DFT results

LiSr2AuO4 (P4/mmm)
functional: SG4
volume: 14 Å³ per atom

Ba4CaSe5 (I4/mmm)
functional: DFT (PBEsol)
volume: 33 Å³ per atom